Calculated properties

Calculations on a (100) slab of FeIrB (≈8-Å-thick layer, indices in the ordered crystal's lattice basis) with hybrid DFT (HSE06) yield a work function of 4.9 eV.
With SevenNet-0 (machine-learned potential), we obtain for Ba3Cd4Au4 [Immm] a formation energy of -0.6 eV/atom.
With hybrid DFT (HSE06), we obtain for a (001)-oriented surface of monoclinic FeAs$_{4}$ [C2/m] (9.3 Å thin film) a density of states within about 0.2 eV of the Fermi level of 0.326 states/eV per atom.
With DFT (PBEsol), we obtain for a (110)-oriented surface of tetragonal ordered Zr$_{0.75}$Ti$_{0.25}$Rh [P4/mmm] (6.6 Å thin film) a work function of 4.0 eV.
With DFT (r2SCAN), we obtain for a (110)-oriented surface of tetragonal Y$_{2}$ZnAl [P4/mmm] (10.0 Å thin film) a density of states within about 0.2 eV of the Fermi level of 0.849 states/eV per atom.
With r²SCAN-L, we obtain for a neutral Cd-site vacancy in tetragonal Cd$_{2}$OTe [I$\bar{4}$2d] (32-site supercell, all Δμ = 0 relative to the elemental phases) (remark: doubtful: it includes the strain energy of another functional's geometry) a formation energy of 2.1 eV.
Calculations on rhombohedral ordered ZnSe$_{0.6}$Te$_{0.4}$ [R3m] with PET-OMat-S+D3(BJ) (machine-learned potential) yield a formation energy of -0.5 eV/atom.
Calculations on VRu3Si2 [P4/mmm] with MACE-MPA-0 (machine-learned potential) yield a volume of 13 Å³/atom.